DFT results

With DFT (r2SCAN), we obtain for the vacancy-phosphorus pair (V_{S}–P_{S}) in 2H-MoS₂ (2H, expt. lattice, -1 charge state) (remark: such values missed their lab check, which had only other elements) a Mo 3d EB(defective) − EB(pristine) in the initial-state picture for an atom 3.6 Å from the defect centre of -0.46 eV, a Mo 3d EB(defective) − EB(pristine) in the initial-state picture for an atom 3.7 Å from the defect centre of -0.68 eV, a mean initial-state S 2p binding energy shift of 2 atoms at 4.1 Å from the defect centre, relative to the pristine crystal of -0.33 eV, a mean initial-state S 2p binding energy shift of 2 atoms at 4.2 Å from the defect centre, relative to the pristine crystal of -0.39 eV, a S 2p EB(defective) − EB(pristine) in the initial-state picture for an atom 4.6 Å from the defect centre of -0.33 eV and a S 2p EB(defective) − EB(pristine) in the initial-state picture for an atom 4.8 Å from the defect centre of -0.39 eV.